RPBE predicts that ZrSi3O8 (C2) has a calculated minimum vertical band gap of 5.474 eV.
DFT-PBEsol predicts that KHgSb (P63/mmc) (-1.5% uniaxial strain along [1-100]) has a strain energy of 1.269 meV/atom and a uniaxial stress σ (positive in tension) of -0.687 GPa.